{"compound": "monoclinic O₂Zr", "space_group": "P2₁/c", "system": "gallium dopant on a zirconium site next to a chlorine dopant on an oxygen site (GaZr–ClO), charge +1, spin 1/2, on the O site with 3 Zr at a mean 2.09 Å, about C1 symmetry, nucleus: Zr with 7 O at 2.06 to 2.37 Å, 2.11 Å from the atom with the most spin", "method": "DD-PBE0 on HSE06 geometries", "remark": "this charge is never the stable one; the isotropic part lacks core polarization", "⁹¹Zr dipolar hyperfine term T (A∥ = a_iso + 2T) [MHz]": 0.46}
{"compound": "ordered Hf₀.₅Zr₀.₅O₂", "space_group": "Pc", "system": "oxygen self-interstitial next to a silicon dopant on a hafnium site (Oᵢ–Si_Hf), polar orthorhombic phase, Hf and Zr in alternate (001) planes, charge +1, spin 1/2, about C1 symmetry, nucleus: Zr with 7 O at 2.03 to 2.31 Å, 2.91 Å from the atom with the most spin", "method": "DD-PBE0 on HSE06 geometries", "remark": "this charge is never the stable one; the isotropic part lacks core polarization", "⁹¹Zr dipolar hyperfine term T (A∥ = a_iso + 2T) [MHz]": -1.81}